{"compound": "Pb₂Sn₂ZnTe₅", "space_group": "P3m1", "method": "DFT-HSE06", "electron effective mass [electron masses]": 0.19}